DFT results

Compound & Case & Method & Smallest yttrium–nitrogen internuclear separation (central atom to ligand) [Å] & Longest center-to-ligand Y–N distance [Å] & Smallest ∠(N–Y–N) [degrees] & max. bond angle N-Y-N [degrees] \\
\hline
gaseous Y(NH2)(NMe2)2⁺ & doublet, cation of: amidobis(dimethylamido)yttrium & ωB97X-D3(BJ) & 2.068 & 2.397 & 100 & 114 \\